First-principles data

[scalar-relativistic MP2] isolated system of one neutral potassium atom and one neutral iron atom, lowest electronic state found, relative to the separated-atom limit (remark: not checked against measurements; far from CCSD(T), as second order isn't enough): interaction energy (1.2 Å apart) = 25.44 eV, interaction energy (1.3 Å apart) = 15.98 eV, interaction energy (1.4 Å apart) = 10.75 eV, interaction energy (1.5 Å apart) = 6.984 eV
[rev-vdW-DF2] α-cristobalite SiO2(101) slab bearing 4.9 single silanols (≡Si-OH) per square nanometer of surface, band of the bend of OH bonded to Si (mixed with the rock of CH3 bonded to N; the higher in wavenumber of 2 such; one mode per cell) at the reacting site before the step O-Hf(C5H5)(NMe2)2* → O-HfH(C5H5)(NMe2)* + MeN=CH2 (earlier: HfCp(NMe2)3 binds at O-H and loses NMe2 as HNMe2), 1.6 nm² supercell (remark: such values missed their lab check in r2SCAN+rVV10): harmonic wavenumber = 1177 cm-1
[transition-state theory on r2SCAN+rVV10] amorphous SiBCN with 8% H (modelled as Si28B24N54C8H10), one Kr atom, at one cell's bottleneck, in a ring of 8 Si, 3 B and 11 N atoms, centred 1.94 Å from the nearest atom of the undisturbed glass, closest contact Kr to H 2.37 Å (remark: not checked against measurements; the glass is a bond-switching model; may hold only below about 10^5 Pa; uncertain by an order of magnitude or more; a real film may be far more permeable): log10 of the permeability in mol/(m s Pa) (that cell's, dilute gas, 25 °C) = -52.0
[rev-vdW-DF2] CHCHCHCCHCHO* + O* -> CHCHCHCCHCO* + OH* on Ir (111) (remark: not checked against measurements): reaction energy (each species adsorbed separately) = -0.23 eV